Q: What does LDA give for Sc2CuSn [F-43m]?
A: The electronic density of states near the Fermi level (within about 0.2 eV) is 1.937 states/eV per atom and the mean carrier speed at the Fermi energy is 1.456 10⁵ m/s.

Task: estimate the PET-OMAD-S (machine-learned potential) result for CaMg2NBi [P4/mmm].
Answer: average volume per atom 18.9 A^3/atom

Task: estimate the r2SCAN result for ZrHgSe2 [R-3m] (remark: without LO-TO splitting).
Answer: highest optical phonon frequency at Γ 256 1/cm

Q: What does r2SCAN give for Ga2TeS [R3m]?
A: The theoretical energy gap is 0.00 eV.

Task: estimate the PET-OMat-S (machine-learned potential) result for GaAl4N2P3 [I-4m2].
Answer: average volume per atom 16.1 A^3/atom

Task: estimate the PBE0 result for Ga4InN5 [Immm].
Answer: elastic-constant Debye temperature TD 651.8 K

Q: What does r2SCAN give for V2CrMo2 [I4mm]?
A: The average volume per atom is 13.7 A^3/atom.

Q: What does r2SCAN give for LiAgPb2I6 [R3] (at 4 GPa) (remark: without LO-TO splitting)?
A: The highest optical phonon frequency at Γ is 258 1/cm.